ωB97X-D3(BJ) gives the product-side complex on the gas-phase ligand-exchange pathway from Zr(CH3)F3 + Al(CH3)3 to Zr(CH3)2F2 + Al(CH3)2F (S = 0) an Al–F distance (bond formed in the reaction) of 1.81 Å and a Mayer bond order (MBO) of the Al–F bond created during the reaction of 0.59.

ωB97X-D3(BJ) predicts that the gas-phase ligand exchange AlHF2 + AlH3 → AlH2F + AlH2F has an Al–F bond distance (reacting bond, first reactant) of 1.65 Å, a first-reactant Mayer bond order for the Al–F bond that undergoes reaction of 1.11, a Hirshfeld stockholder charge of the first reactant's aluminum atom of 0.72 e, a d(Al–H) of the reacting bond in the second reactant of 1.59 Å, a second-reactant Mayer bond order for the Al–H bond that undergoes reaction of 0.95 and a q_Hirshfeld(Al) in reactant 2 of 0.49 e.